Computed values

H₃C–Si(μ-NH)Si–OCH₃ dimer structure strained by +1%; r2SCAN ΔSCF with a full core hole; O 1s XPS peak shift: 0.06 eV; Si 2p core-level shift of the left atom: 0.83 eV
H₂N–Si(O)–O–Si–CN dimer on a surface strained by +0.5%; Quantum ESPRESSO (PBE, equivalent core); O 1s XPS peak shift: -0.52 eV; Si 2p core-level shift of the left atom: 1.93 eV
H–Si–Si(O)–OH dimer (strain ε = −1.7%); VASP (PBE, initial state); O 1s XPS peak shift: -0.17 eV; shift in 2p binding energy of the Si atom on the right: 0.70 eV
oxygen-bridged dimer of F-terminated Si (left) and Cl-terminated Si(NH) (right), subjected to +2% strain; VASP (PBE, half hole); O 1s XPS peak shift: -0.86 eV; Si 2p core-level shift of the left atom: 1.91 eV